Task: estimate the HSE06+D3(BJ) result for WReS₃Te (P3m1, #156) (+3.38% shear strain between [0001] and [1-100]).
Answer: density of states within about 0.2 eV of the Fermi level 0.281 states/eV per atom, energy relative to the unstrained cell 1.550 meV/atom and shear stress 0.781 GPa

Q: What does LDA (VWN) give for CaRhNi (Imma, #74)?
A: The density of states within about 0.2 eV of the Fermi level is 0.782 states/eV per atom.

Task: estimate the r2SCAN meta-GGA result for MgCuAl (Imma) (at 5 GPa) (remark: without LO-TO splitting).
Answer: highest zone-center phonon frequency 481 cm-1

Q: What does HSE06 hybrid DFT give for CdSnZn₂Te₄ (I4̄, #82) (+1.5% uniaxial strain along [001])?
A: The mean transverse strain is -0.572 %.

Q: What does r2SCAN meta-GGA give for KS₈ (I4̄m2, #119)?
A: The density of states within about 0.4 eV of the Fermi level is 0.392 states/eV per atom.

Task: estimate the DFT (PBEsol) result for NiAl (Pmmn, #59) (on the lattice of NiSi).
Answer: density of states within about 0.2 eV of the Fermi level 0.554 states/eV per atom and mean Fermi velocity 4.791 10⁵ m/s

Task: estimate the OFR2 result for CrB-type YSi (Cmcm) (+1.6% uniaxial strain along [100]).
Answer: density of states within about 0.2 eV of the Fermi level 0.500 states/eV per atom, mean Fermi velocity 4.542 10⁵ m/s, energy relative to the unstrained cell 2.196 meV/atom and uniaxial stress, positive in tension 2.247 GPa

Q: What does HSE06@PBE give for K₄CdBi₂ (R3̄m, #166)?
A: The calculated smallest direct gap is 0.950 eV.

Q: What does B1WC give for TaP (I41md) (-1.6% uniaxial strain along [110])?
A: The energy relative to the unstrained cell is 6.141 meV/atom and the uniaxial stress, positive in tension is -7.673 GPa.

Task: estimate the HSE06 hybrid DFT result for LuSbO₄ (C2/c, #15).
Answer: volume 12.0 Å³/atom

Task: estimate the r2SCAN meta-GGA result for CsYHgBr₆ (P312, #149) (at 2 GPa).
Answer: lattice constant a 7.291 Å, lattice constant c 6.986 Å, density 4.657 g/cm³, mean distance to the nearest neighbour 2.857 Å, shortest distance from Y to its first shell of neighbours 2.782 Å and longest distance from Y to its first shell of neighbours 2.782 Å

Task: estimate the r2SCAN+rVV10 result for GeSb2S2Te2 (R3m).
Answer: lowest optical phonon at the zone centre (negative if imaginary) 26.28 cm⁻¹

Task: estimate the r2SCAN meta-GGA result for InGaZnO₄ (R3m, #160) (-0.75% uniaxial strain along [1-100]).
Answer: mean transverse strain 0.264 %

Task: estimate the DSH result for InGaPoSe₂ (Cc, #9).
Answer: calculated band gap 2.16 eV

Task: estimate the HSE06 hybrid DFT result for Nb₃MoSi₂Ge₂ (Pmm2, #25).
Answer: volume 16.0 Å³/atom

Q: What does WC give for AlB₄N₅ (Imm2, #44) (at 12 GPa)?
A: The calculated smallest direct gap is 3.207 eV.

Q: What does DFT (PBEsol) give for W₂RuCu (Cmmm, #65) (on the lattice of W2RuPt)?
A: The calculated band gap is 0.00 eV.

Q: What does DFT (PBEsol) give for AlGa3SbAs3 (Pm)?
A: The formation energy is -0.26 eV/atom.

When unstrained AlSb (F-43m) is measured, the band gap is 1.6 eV (300 K).
Q: What does LMBJ give for AlSb (F-43m) (-1% uniaxial strain along [111])?
A: The calculated band gap is 1.63 eV.

Q: What does r2SCAN meta-GGA give for PdRh₂Al₃ (P3̄m1, #164) (remark: doubtful: the cell and its end members may not have kept one structure)?
A: The energy of mixing from RhAl and PdAl in the Pm-3m structure is 49.22 meV/atom.

Task: estimate the r2SCAN meta-GGA result for Y₄Pt₃Pd (P4/mmm, #123).
Answer: calculated band gap 0.00 eV

Task: estimate the MACE-MPA-0 (machine-learned potential) result for Mg2ScPd3 (P4/mmm).
Answer: lowest optical phonon at the zone centre (negative if imaginary) 80.29 cm⁻¹

Q: What does PET-OMat-S (machine-learned potential) give for LaSc₂In₃ (P4/mmm, #123) (on the lattice of LaY2In3) (remark: without LO-TO splitting)?
A: The highest zone-center phonon frequency is 156 cm-1.

Task: estimate the DFT (PBEsol) result for SrHgF₄ (P4/nmm, #129) (2 + 2 superlattice).
Answer: bulk modulus 86 GPa

Task: estimate the DFT (PBEsol) result for CaMgW₂O₈ (I4̄, #82) (remark: doubtful: the cell and its end members may not have kept one structure).
Answer: energy of mixing from CaWO4 and MgWO4 in the I41/a structure 17.78 meV/atom

Task: estimate the r2SCAN meta-GGA result for VMo₂P₃ (R32, #155).
Answer: volume 14.1 Å³/atom

Task: estimate the r2SCAN+D3(BJ) result for Pt5Se6Te4 (P3m1) (+2.25% uniaxial strain along [11-20], other dimensions held).
Answer: density of states within about 0.4 eV of the Fermi level 0.314 states/eV per atom, energy relative to the unstrained cell 5.941 meV/atom and uniaxial stress, positive in tension 3.773 GPa

Q: What does DFT (PBEsol) give for CsAu₃Te₂ (P3̄m1, #164)?
A: The elastic Debye temperature is 84.36 K.

When unstrained BP (sphalerite, F-43m) is measured, the density is 2.9 g/cm³ (low-temperature form).
Q: What does r2SCAN meta-GGA give for c-BP (-1.2% uniaxial strain along [001])?
A: The density is 3.005 g/cm³, the mean distance to the nearest neighbour is 1.957 Å, the shortest distance from B to its first shell of neighbours is 1.957 Å, the longest distance from B to its first shell of neighbours is 1.957 Å and the mean transverse strain is 0.211 %.

Q: What does r2SCAN meta-GGA give for MgCd2Hg2Te5 (R3m) (+1% biaxial strain in the (0001) plane) (remark: without LO-TO splitting)?
A: The highest zone-center phonon frequency is 254 cm-1.

Q: What does r2SCAN meta-GGA give for Mg3BN3 (P4/mmm) (at 10 GPa) (remark: doubtful: two programs disagree under PBEsol)?
A: The elastic constant C12 is 53.67 GPa.

Task: estimate the PET-OMat-S (machine-learned potential) result for MgZnGe₂As₄ (I4̄, #82) (remark: without LO-TO splitting).
Answer: highest zone-center phonon frequency 296 cm-1